According to rev-vdW-DF2, the reaction AlI* → Al* + I* on Al-terminated Al3Ta(110) precovered with 17.2 Al per nm² (1.4 nm² cell) (remark: this method missed its lab check on clean surfaces' barriers; the surface itself rearranges; the clean surface's value is doubtful) has an energy of the transition state less that on the clean surface, both relative to the gas of 0.22 eV.
According to rev-vdW-DF2//r2SCAN+rVV10, the reaction La-O-H* + InMe3 → La-O-InMe2* + CH4 (next cycle's ligand exchange; following O-H* + LaCp3 → O-La(C5H5)2* + CpH and then O-La(C5H5)2* + H2O → O-La(C5H5)(OH)* + CpH and then O-La(C5H5)(OH)* + H2O → O-La(OH)2* + CpH; the grafted La is bonded to two O and two OH of the surface) on α-cristobalite SiO2(101) surface with 4.9 single silanol groups/nm² (1.63 nm² supercell) (remark: r2SCAN+rVV10 missed its lab check on barriers; a higher saddle may lie on the way; the reference surface relaxed to a lower form; the starting fragment isn't quite the equation's) has an activation barrier (from the adsorbed state) of 0.82 eV, a transition-state energy (relative to the separated reactants) of -0.19 eV and a reverse barrier (from the adsorbed products) of 1.61 eV.
According to binary-encounter-Bethe (BEB) theory on G0W0 levels//ωB97X-D3(BJ), gaseous AcOMe (name: methyl acetate) (remark: not checked against measurements) has an electron energy at the peak of the ionization cross section of 86 eV.
According to HSE06 on r2SCAN geometries, substitutional Ge_(1−x)Mg_x (Fd-3m, x = 3.12%, [Mg] = 1.4×10²¹ cm⁻³) (neutral dopants in a periodic supercell, undoped r2SCAN lattice parameters, without SOC, CBM taken at L) (remark: not checked against measurements) has a dopant scattering potential for holes (rms matrix element times cell volume, between states 0.78 Å⁻¹ apart and 0.40 eV from the band edge) of 190 eV Å³.
At the r²SCAN level, an O atom (bonded to 1 Ga and 3 Zn; to 1 Ga and 2 Zn without the defect; 3.25 Å from the defect) at an O vacancy with one H 2.2 Å away (charge -1; as H on metal; the missing O was bonded to 2 Ga and 2 Zn; the metals nearest to the vacant site are Ga at 1.4 Å, Ga at 1.6 Å, Zn at 2.1 Å, Zn at 2.6 Å and Zn at 2.7 Å) in amorphous ternary oxide containing gallium and zinc in a mole ratio of 1 to 1 (remark: such values missed their lab check; a learned potential made the glass; metals trap two of the electrons) shows a quadrupole coupling C_Q of ¹⁷O of 3.08 MHz and a field-gradient asymmetry η of 0.51.
According to PBEsol on r2SCAN geometries, vacancy-mediated nickel diffusion in hexagonal hafnium metal (Hf) [P6_3/mmc] (Hf-site substitutional–vacancy pair, vacancy also on the Hf site) (remark: the same calculation in r2SCAN missed its lab check on differences between solutes) has an activation energy of diffusion with equilibrium vacancies of 2.97 eV and an activation energy of diffusion at a fixed vacancy concentration of 0.62 eV.
According to r2SCAN+rVV10, a single Au adatom at a close-packed step of Ir(100) (remark: this method missed its lab check on metal adatoms) has an adsorption energy at the step's foot, from the free atom (negative if bound) of -4.311 eV.
At the PBE0-D3(BJ)//ωB97X-D3(BJ) level, the gas-phase dissociative ionization e⁻ + SePhCl → SePh + Cl⁺ + 2 e⁻ (remark: not checked against measurements) shows a thermochemical threshold energy at 0 K of 15.47 eV.
At the r2SCAN+rVV10 level, a CuInP2S6-type CuInP2Se6 monolayer (at -2% biaxial strain, in a form with the mobile ion in the middle plane, moved towards the other metal, on the polar form's lattice) (remark: not checked against measurements) shows an energy relative to the polar form of 46.71 meV per 10-atom cell.
At the r²SCAN level, the recoil ejection of F from the surface of (001) face of monoclinic HfO2, reconstructed while bare and then modified by replacing O with 2 F at 0.9 per nm² (F recoil perpendicular to and away from the surface, outermost site, 2 F–Hf surface bonds, cell area 1.06 nm², 0 K) (remark: not checked against measurements) shows a frozen-atom removal energy (to take neutral F far away with every atom frozen) of 7.38 eV.
At the PBEsol on r2SCAN geometries level, amorphous Cu50Ta50 with one Ta atom replaced by Hf (arithmetic mean over sites) (remark: not checked against measurements; a learned potential made the glass; only 2 sites gave a value) shows a substitution energy (against bulk Hf and bulk Ta) of -0.08 eV.
At the LDA level, wurtzite Zn0.67Mg0.33O with Li on 4.17% of the cation sites and compensating vacancies on 2.08% of the O sites (stress-free, one quasi-random Zn30Mg16Li2O47 cell, uniform polarization reversal through the layered hexagonal structure) (remark: the same calculation in r2SCAN+rVV10 missed its lab check; real films switch at far lower fields) shows an intrinsic coercive field from the path's steepest slope (forward) of 10.5 MV/cm and an intrinsic coercive field from the path's steepest slope (backward) of 9.7 MV/cm.
According to PBEsol on r2SCAN geometries, vacancy-mediated silicon diffusion in cubic zirconium(IV) carbide (ZrC) [Fm-3m] (Zr-site substitutional–vacancy pair, vacancy also on the Zr site) (remark: not checked against measurements; a lower path may be missing; activation energies built on it missed their lab check) has a migration barrier (in all three dimensions) of 4.61 eV and a top of the highest hop in which the guest moves (above the lowest guest-vacancy pair) of 2.69 eV.
According to PW6B95-D3(BJ)//ωB97X-D3(BJ), the gas-phase protolysis ReF6 + HCOOH → Re(HCOO)F5 + HF (remark: the same calculation in ωB97M-V missed its lab check on transition metals' reaction enthalpies; strong spin-orbit coupling is left out) has a reaction enthalpy at 298 K of 21.5 kJ/mol.
At the LDA on r2SCAN+rVV10 geometries level, an unsupported MgO(100) film (NaCl structure, Fm-3m, 7 cation layers) (p(3×3), clean surfaces, 1 Zn on Mg sites per 79 Å², dopants in the top cation layer) (remark: the same calculation in r2SCAN+rVV10 missed its lab check) shows a segregation energy from the film's middle (negative if favorable) of -0.159 eV per Zn.
According to ωB97M-V/SMD//B3LYP-D4, the third transition state in the aqueous cleavage of the Sn-O bond of SnF3-OSi(OH)3 (a cluster model of a silicate of Sn) by H2O2 (keeping its O-O bond) (3 further explicit waters, etchant at 1 mol/L, a path on which the metal first binds the new group; at this point: Sn-O breaks) has a Sn-O Wiberg bond order (bond to the leaving group) of 0.12, an intrinsic atomic orbital charge on the central Sn of 2.05 e and an intrinsic atomic orbital charge on the leaving O of -0.89 e.
At the HSE06 level, the complex formed by substitutional silicon on the germanium site and substitutional nitrogen on the oxygen site in rutile germanium(IV) oxide [P4_2/mnm] (charge 0, spin 1/2, about C2v symmetry, nucleus: O with 3 Ge at 1.87 to 1.90 Å, 2.88 Å from the atom with the most spin, mean of 2 alike) shows an isotropic ¹⁷O hyperfine coupling a of 2.76 MHz, an axial ¹⁷O hyperfine coupling b (A∥ = a + 2b) of 0.28 MHz, a quadrupole coupling eQVzz/h of ¹⁷O of 7.81 MHz, a field-gradient asymmetry η of 0.20, a net spin on the atom (in its Voronoi cell) of -0.004 electrons and a net p spin on the atom (in its PAW sphere) of -0.003 electrons.
According to r2SCAN+rVV10, wurtzite ZnO in which Na replaces 8.33% of the cations and 4.17% of the O sites are left vacant for charge compensation (unstressed, one Zn44Na4O46 SQS, uniform polarity inversion across the flat-layer hexagonal state) has a mean travel of the anions relative to the cations of 1.229 Å and an effective charge of an anion over its travel of -2.02 e.
At the r²SCAN level, an In atom (bonded to 6 O at 2.12 to 2.28 Å) in amorphous In-Zn oxide (In:Zn = 5:1) (defect-free, quenched sample 5) (remark: such values missed their lab check, which had only other elements; a learned potential made the glass) shows a quadrupole coupling C_Q of ¹¹⁵In of 170 MHz and a field-gradient asymmetry η of 0.63.
At the transition-state theory with Eckart tunneling on ωB97M-V//ωB97X-D3(BJ) level, the gas-phase oxidative addition IrH(CO)3 + CH3CH2I → IrH(C2H5)I(CO)3 (remark: this method missed its lab check on rates; may be far slower at low pressure; backside and radical paths weren't searched) shows a log10 of the reaction probability per collision (100 °C, high-pressure limit) of -21.4, a log10 of the reaction probability per collision (200 °C, high-pressure limit) of -18.1, a log10 of the reaction probability per collision (300 °C, high-pressure limit) of -16.0 and a log10 of the reaction probability per collision (400 °C, high-pressure limit) of -14.5.
According to HSE06 ΔSCF on r2SCAN geometries, substitutional tantalum on the gallium site in zinc-blende gallium monophosphide (charge +2, atom: Ga with 4 P at 2.35 to 2.43 Å, 3.9 Å from the defect) (remark: such values missed their lab check, which had only other elements; one k-point can split like atoms by about 0.3 eV) has a core-level Ga 2p binding-energy shift (relative to the perfect crystal) of 0.65 eV.
According to r2SCAN on HSE06 geometries, the complex formed by substitutional titanium on the silicon site and substitutional phosphorus on the silicon site in β-trisilicon tetranitride (charge -2, spin 1/2, about C1 symmetry, nucleus: Si with 4 N at 1.68 to 1.75 Å, 3.1 Å from the atom with the most spin, the lower in isotropic coupling's size of 2 such) (remark: the isotropic part lacks core polarization) has an isotropic ²⁹Si hyperfine coupling a of -24.2 MHz and an axial ²⁹Si hyperfine coupling b (A∥ = a + 2b) of -0.50 MHz.
According to r²SCAN, F on O's site in alpha-Al2O3 [R-3c] (net spin 0 μB at charge +1 and 1 μB at charge 0) (remark: one charge is never the lowest (negative U); one charge would lose its carrier to a band; from an extrapolated curve; such values missed their lab check) has a relaxation energy (charge 0, from the geometry of charge +1) of 2.08 eV and a Huang Rhys factor (charge 0, from the geometry of charge +1) of 40.
According to RPBE//rev-vdW-DF2, the reaction RuF3* → RuF2* + F* on Al/Ru-terminated RuAl(110) (remark: further bonds break past the saddle) has an activation barrier from the adsorbed reactant of 0.50 eV.